Computed values

Compound & Symmetry & Functional & Formation energy per atom [eV atom⁻¹] & lab value \\
\hline
CuY2Ge4O12 & P-1 & DFT-HSE06 & -2.19 & - \\
RhMn5As3 & Amm2 & DFT-r2SCAN & -0.42 & - \\
SnSi2O6 & C2/c & DFT-r2SCAN & -2.59 & - \\
NiGd2BaO5 & Immm & r2SCAN+U & -3.06 & - \\
Sc2C3N6 & R-3c & DFT-r2SCAN & -0.86 & - \\
Bi2Al2Te5 & P-3m1 & vdW-DF-cx & -0.23 & - \\
Mn3N & P6_322 & DFT-r2SCAN & -0.33 & Mn3N (phase not stated): formation enthalpy -31.2 kcal/mol, or -0.338 eV/atom (298 K) \\
V7O13 & P1 & r2SCAN+U & -2.49 & V7O13 (P-1): formation enthalpy -4811.5 kJ/mol, or -2.4934 eV/atom (298 K) \\
InMn2Ti3 & P3m1 & DFT-r2SCAN & -0.14 & - \\
NaNb6Se8 & P-3 & DFT-r2SCAN & -1.04 & - \\
Ni2SrAs4 & Fddd & DFT-r2SCAN & -0.50 & - \\
L12 GaNi3 & - & DFT-r2SCAN & -0.28 & - \\